DFT results

NdO<sub>6</sub>Sr<sub>2</sub>Ta [P2<sub>1</sub>/c] / the study of doping limits (r2SCAN, against HSE06's band edges) / E<sub>C</sub> − E<sub>F</sub> at the n-type doping limit: 0.88 eV / p-type dopability limit above the valence band edge: 1.75 eV / lesser of the p-type doping limit above E<sub>V</sub> and the n-type doping limit below E<sub>C</sub>: 0.88 eV